First-principles data

Task: estimate the r²SCAN with a full core hole result for an O atom (of a hydroxyl; neighbours In at 2.17 Å (which has 6 O), In at 2.17 Å (6 O); H at 0.973 Å; 0.97 Å from the defect) at interstitial H (charge +1; as a hydroxyl; nearest metals In at 2.4 Å, In at 2.6 Å, Ga at 2.9 Å, Ga at 3.0 Å and Zn at 3.2 Å) in low-density non-crystalline InGaZnO4 (mass density 5.24 g/cm³) (broadening of 1 eV, energy axis shifted so the ZnO peak matches experiment) (remark: such values missed their lab check; a learned potential made the glass).
Answer: photon energy at which the O K-edge absorption cross section first reaches 0.25 Mb 533.36 eV, E_centroid (O K-edge XAS, 528–548 eV) 539.04 eV, O K-edge XAS peak position (1st of 2 peaks) 535.5 eV and position of the 2nd of 2 oxygen K-edge absorption peaks 540.1 eV

Q: What does r²SCAN with a full core hole give for an O atom (of a hydroxyl; neighbours In at 2.17 Å (which has 6 O), In at 2.20 Å (6 O), In at 2.44 Å (6 O); H at 1.020 Å; 1.02 Å from the defect) at interstitial H (charge +1; as a hydroxyl; nearest metals In at 2.5 Å, In at 2.6 Å, In at 2.8 Å, Ga at 2.8 Å and In at 3.1 Å) in In-Ga-O in the amorphous phase (In:Ga at. ratio 2:1) (broadening of 1 eV, energy axis shifted so the ZnO peak matches experiment) (remark: such values missed their lab check; a learned potential made the glass)?
A: The photon energy at which the O K-edge absorption cross section first reaches 0.25 Mb is 533.08 eV, the E_centroid (O K-edge XAS, 528–548 eV) is 539.21 eV, the O K-edge XAS peak position (1st of 2 peaks) is 534.7 eV and the position of the 2nd of 2 oxygen K-edge absorption peaks is 539.8 eV.